| Formula | System | Theory | Remark | Initial-state O 1s binding energy relative to the average for oxygen in the defect-free film [eV] | Initial-state chemical shift of the O 1s XPS binding energy from the same atom's defect-free value [eV] |
|---|---|---|---|---|---|
| InGaZnO$_4$ in the amorphous phase | O atom (bonded to 1 In, 1 Ga and 1 Zn; 3.08 Å from the defect) at an O vacancy holding two H (charge 0; as two H on metals; the missing O was bonded to 2 In, 1 Ga and 1 Zn; nearest metals Ga at 2.1 Å, In at 2.2 Å, Zn at 2.3 Å, In at 2.5 Å and Zn at 3.2 Å) | r²SCAN | not checked against measurements; a learned potential made the glass; with the core hole its sign may differ | -0.28 | 0.04 |